{"formula": "LaY3O8", "sg": "No. 8", "xc": "MACE-MPA-0 (machine-learned potential)", "formation energy from the elements [eV atom⁻¹]": -3.0}